Simulation summary

Task: estimate the r2SCAN+rVV10 result for Co2NiPtGe2Si2 (I4mm) (remark: doubtful: it includes the strain energy of another functional's geometry).
Answer: energy relative to the Pmm2 order 15.82 meV/atom

Q: What does GGA-PBEsol give for orthorhombic PdPtS2 (Pmmm) (ordered Pmmm structure with 67% unlike-atom pairs) (remark: doubtful: it includes the strain energy of another functional's geometry)?
A: The energy relative to the Pmm2 order is 0.465 meV/atom.

Q: What does SevenNet-l3i5 (machine-learned potential) give for orthorhombic Sn3GeO8 (Immm)?
A: The energy relative to the Pmm2 order is -6.374 meV/atom.

Task: estimate the SCAN result for tetragonal Ba2ScTaO6 (P4/mmm) (ordered P4/mmm structure with 33% unlike-atom pairs) (remark: doubtful: it includes the strain energy of another functional's geometry).
Answer: energy relative to the Pmm2 order 0.509 meV/atom

Q: What does GGA-PBE give for In2SbAs (P-4m2) (P-4m2 order with 22% unlike pairs)?
A: The energy relative to the Pmm2 order is -2.146 meV/atom.

Q: What does PBE+D3 give for tetragonal In2PSb (P-4m2) (ordered P-4m2 structure with 50% unlike-atom pairs) (remark: doubtful: it includes the strain energy of another functional's geometry)?
A: The energy relative to the Pmm2 order is -0.047 meV/atom.

Task: estimate the GGA-PBE result for orthorhombic Sc2InGaN4 (Fmmm).
Answer: energy relative to the Pmm2 order 3.825 meV/atom

Q: What does GGA-PBE give for tetragonal KLaTi2O6 (P4/mmm) (remark: doubtful: it includes the strain energy of another functional's geometry)?
A: The energy relative to the Pmm2 order is 18.87 meV/atom.

Task: estimate the LDA result for monoclinic Pb4SSeTe2 (C2).
Answer: energy relative to the Pmm2 order 8.270 meV/atom

Task: estimate the PET-MAD-S 1.6 (machine-learned potential) result for orthorhombic InGaAl2P3As (Amm2) (ordered Amm2 structure with 50% unlike-atom pairs).
Answer: energy relative to the Pmm2 order 12.56 meV/atom

Task: estimate the MS2 result for Ga3AlAs4 (Fmm2) (remark: doubtful: it includes the strain energy of another functional's geometry).
Answer: energy relative to the Pmm2 order 0.255 meV/atom

Task: estimate the GGA-PBE result for MgHg2ZnSe4 (C2) (remark: doubtful: it includes the strain energy of another functional's geometry).
Answer: energy relative to the Pmm2 order 0.072 meV/atom

Q: What does PBE+D4 give for orthorhombic AgCd2AlTe4 (Amm2) (remark: doubtful: it includes the strain energy of another functional's geometry)?
A: The energy relative to the Pmm2 order is -15.71 meV/atom.

Q: What does rSCAN give for orthorhombic In3P2As (Pmn21) (remark: doubtful: it includes the strain energy of another functional's geometry)?
A: The energy relative to the Pmm2 order is -0.664 meV/atom.

Task: estimate the GGA-PBE result for orthorhombic PbHg2ZnTe4 (Amm2) (remark: doubtful: it includes the strain energy of another functional's geometry).
Answer: energy relative to the Pmm2 order 23.23 meV/atom

Q: What does r²SCAN give for triclinic In3Al3P3Sb2As (P1)?
A: The energy relative to the Pmm2 order is -4.831 meV/atom.

Task: estimate the PBE+D3(BJ) result for orthorhombic W3MoSe8 (Cmcm).
Answer: energy relative to the Pmm2 order -0.445 meV/atom

Q: What does GGA-PBEsol give for monoclinic Al4PAs2Sb (Pm)?
A: The energy relative to the Pmm2 order is 5.575 meV/atom.

Q: What does r2SCAN+D3(BJ) give for monoclinic W2S3Se (P21/m)?
A: The energy relative to the Pmm2 order is -0.629 meV/atom.

Task: estimate the r²SCAN result for orthorhombic In4PAs2Sb (Amm2) (remark: doubtful: it includes the strain energy of another functional's geometry).
Answer: energy relative to the Pmm2 order 11.27 meV/atom

Task: estimate the PET-OMAD-S (machine-learned potential) result for tetragonal Ba2HfTiO6 (P4/mmm) (remark: doubtful: the cells may differ in a second way, such as a distortion that only some of them made, so their differences needn't come from the stated change).
Answer: energy relative to the Pmm2 order 3.329 meV/atom

Q: What does PW91 give for BaSrZr2O6 (Amm2) (remark: doubtful: it includes the strain energy of another functional's geometry)?
A: The energy relative to the Pmm2 order is -1.767 meV/atom.

Q: What does GGA-PBE give for monoclinic InGaAsSb (Pm)?
A: The energy relative to the Pmm2 order is 2.810 meV/atom.

Task: estimate the GGA-PBEsol result for orthorhombic In3AlP2As2 (Pmm2) (ordered Pm structure).
Answer: energy relative to the Pmm2 order -2.168 meV/atom

Task: estimate the rev-vdW-DF2 result for hexagonal NbVN2 (P-6m2) (remark: doubtful: it includes the strain energy of another functional's geometry).
Answer: energy relative to the Pmm2 order 1.243 meV/atom

Q: What does GGA-PBE give for monoclinic In4P2AsSb (C2)?
A: The energy relative to the Pmm2 order is 0.087 meV/atom and the highest zone-centre vibration of the computed cell is 293.8 cm⁻¹.

Q: What does GFN1-xTB (tight binding) give for orthorhombic Ga3AlAsP2Sb (Amm2)?
A: The energy relative to the Pmm2 order is 1.036 meV/atom.

Q: What does GGA-PBEsol give for orthorhombic In2AlGaAs3Sb (Amm2) (ordered Amm2 structure with 100% unlike-atom pairs)?
A: The energy relative to the Pmm2 order is 9.044 meV/atom.

Q: What does optB88-vdW give for tetragonal GaAlPSb (I-4m2) (remark: doubtful: it includes the strain energy of another functional's geometry)?
A: The energy relative to the Pmm2 order is -0.088 meV/atom.

Task: estimate the GGA-PBEsol result for orthorhombic WMoO6 (Cmcm) (ordered Cmcm structure with 100% unlike-atom pairs).
Answer: energy relative to the Pmm2 order 2.311 meV/atom

Q: What does GGA-PBE give for monoclinic Ga4PAs3 (Pc)?
A: The energy relative to the Pmm2 order is 0.023 meV/atom.

Task: estimate the GGA-PBE result for tetragonal Pb2ZrTiO6 (I4mm).
Answer: energy relative to the Pmm2 order 3.760 meV/atom